Simulation summary

Compound	Space group	System	Functional	Vibrational energy ħω of B in the fixed host (lowest of three modes) [meV]	Vibrational energy ħω of B in the fixed host (middle of three modes) [meV]	Vibrational energy ħω of B in the fixed host (highest of three modes) [meV]
TiSi₂	No. 63	boron trapped by the silicon vacancy, most stable of the nonequivalent Si vacancy sites, B with 2 Si and 6 Ti neighbors	r2SCAN meta-GGA	42	49	70